First-principles data

Within r²SCAN, Ag3Al3Ti2 [No. 6] (remark: doubtful: the cells may differ in a second way, such as a distortion that only some of them made, so their differences needn't come from the stated change) is found to have a DOS within ~0.4 eV of E_F of 0.528 states/eV per atom and a maximum zone-centre phonon frequency ω_max of the modelled cell of 335.8 1/cm.
Within HSEsol, 1T-tantalum diselenide is found to have a DOS within ~0.4 eV of E_F of 0.406 states/eV per atom.
V3WS8 [No. 187] was studied in HSE06+D3(BJ), where its DOS within ~0.4 eV of E_F equals 0.077 states/eV per atom, its spin polarization near E_F equals -58.66 %, its modulus of rigidity (Hill average) equals 45.30 GPa, its polycrystalline Young's modulus (Hill) equals 110.6 GPa, its C11 equals 226.1 GPa and its C12 equals 61.11 GPa.
Ni2CoScB2 [No. 66] was studied in LDA, where its DOS within ~0.4 eV of E_F equals 0.469 states/eV per atom.
Ta2NbHfGe2 [No. 63] (under 2.5 GPa) was studied in r2SCAN+SOC, where its DOS within ~0.4 eV of E_F equals 0.397 states/eV per atom.
Within GGA-PBEsol, ZrMoHfCN2 [No. 63] is found to have a DOS within ~0.4 eV of E_F of 0.527 states/eV per atom and a maximum zone-centre phonon frequency ω_max of the modelled cell of 651.8 1/cm.
CuZr4Hf [No. 123] was studied in WC, where its DOS within ~0.4 eV of E_F equals 1.167 states/eV per atom.
Within HSE, ZrHfY4N6 [No. 12] is found to have a DOS within ~0.4 eV of E_F of 0.161 states/eV per atom.
Within r²SCAN, Bi3Mn6Se2S [No. 12] (remark: not the ground state) is found to have a DOS within ~0.4 eV of E_F of 0.275 states/eV per atom, a spin polarization near E_F of 11.15 %, a maximum zone-centre phonon frequency ω_max of the modelled cell of 199.4 1/cm, a largest on-site spin moment of 4.407 μB and an enthalpy of mixing ΔH_mix from the R-3m end members Mn2BiS and Mn2BiSe of 2.361 meV/atom.
SnAlMo6 [No. 200] was studied in LDA, where its DOS within ~0.4 eV of E_F equals 0.489 states/eV per atom and its enthalpy of mixing ΔH_mix from the Pm-3n end members Mo3Sn and Mo3Al equals 6.540 meV/atom.
Ni2V [No. 63] (constrained to the NbNi2 lattice) was studied in r²SCAN, where its DOS within ~0.4 eV of E_F equals 0.833 states/eV per atom and its maximum zone-centre phonon frequency ω_max of the modelled cell equals 224.8 1/cm.
Within HISS, MgCuCd2Se4 [I-42m] is found to have a DOS within ~0.4 eV of E_F of 0.392 states/eV per atom.
ordered Ba2Sb0.75P0.25 [No. 38] was studied in TM (remark: doubtful), where its DOS within ~0.4 eV of E_F equals 0.628 states/eV per atom.
SnCdAsSb [No. 8] was studied in BLYP, where its DOS within ~0.4 eV of E_F equals 0.110 states/eV per atom.
Within optB86b-vdW, Zr4SiGe [I422] is found to have a DOS within ~0.4 eV of E_F of 0.577 states/eV per atom and an enthalpy of mixing ΔH_mix from the I4/mcm end members Zr2Si and Zr2Ge of 2.909 meV/atom.
Y6Si3Te2S [No. 12] was studied in rSCAN, where its DOS within ~0.4 eV of E_F equals 0.260 states/eV per atom.